Computed values

Calculations on iron substituted on the hafnium site at the 180° domain wall on (010) in ferroelectric Pca2_1 Hf0.5Zr0.5O2 (with tetragonal displacements inverted across the wall and no slip of the polar layers, giving local Pbca order, alternating cation planes normal to c, charge state -1, defect occupying (0, 0, 0) in reduced coordinates of the nonpolar parent, 53 Å² of wall per defect, wall motion taking oxygen across the cation plane) with r²SCAN+rVV10 (remark: not checked against measurements; uncorrected for its images' field, which can attract the wall) yield a barrier to the wall stepping through the defect in the more favourable direction of 0.762 eV, a barrier to the wall stepping through the defect in the less favourable direction of 0.799 eV, an overall activation energy for the domain wall to cross the defect, easier direction of 0.807 eV and an overall migration barrier of the domain wall past the defect in the harder direction of 0.810 eV.
With LDA on r²SCAN+rVV10 geometries, we obtain for a vacant O site at the 180° domain wall lying in the (010) plane of the polar o-phase (Pca2₁) of Hf0.5Zr0.5O2 (DW with no tetragonal-mode reversal or polar-layer shift, alternating (001) cation planes, charge state 0, 4-coordinate O site at (0.25, 0.25, 0.25) of the nonpolar parent, 53 Å² of DW per defect, DW migration with O kept inside its cation tetrahedron) (remark: not checked against measurements; may be far too low, as this method favours a form midway through the step) a barrier to the wall stepping through the defect in the more favourable direction of 0.051 eV, a barrier to the wall stepping through the defect in the less favourable direction of 0.140 eV and a clean-wall barrier for an equal wall area of 0.080 eV.
Calculations on B replacing Ga at the 180° (11-20) DW in wurtzite-phase GaN (armchair inversion domain wall, charge state q = 0, areal defect density 1/(114 Å²), flat-wall motion) with HSE06 on r²SCAN+rVV10 geometries (remark: not checked against measurements) yield a barrier to the wall stepping through the defect in the more favourable direction of 2.225 eV, a barrier to the wall stepping through the defect in the less favourable direction of 2.225 eV, an overall activation energy for the domain wall to cross the defect, easier direction of 2.539 eV, an overall migration barrier of the domain wall past the defect in the harder direction of 2.539 eV and a clean-wall barrier for an equal wall area of 2.262 eV.